Computed values

According to rev-vdW-DF2, the band of the antisymmetric C-H stretch of CH2 bonded to C and O (3 modes per cell) at the reacting site after the step O-H* + Hf(OEt)4 → O-Hf(OEt)3* + EtOH on hydroxylated (101) face of α-cristobalite SiO$_{2}$ with 4.9 OH nm⁻² present as single silanols (1.6 nm² cell) (remark: not checked against measurements; the product may have lower forms) has an infrared intensity I$_{⊥}$ (per cell, field perpendicular to the surface plane) of 3.7 km/mol.